La4ON3 (Pm-3m) by r2SCAN => density of electronic states at εF 0.20 per eV per atom
Sn3In (P-6m2) by r2SCAN => density of electronic states at εF 0.54 per eV per atom
SnAl2AgBa (I4mm) by r2SCAN => density of electronic states at εF 0.29 per eV per atom
Y5Te (P4/mmm) by r2SCAN => density of electronic states at εF 0.82 per eV per atom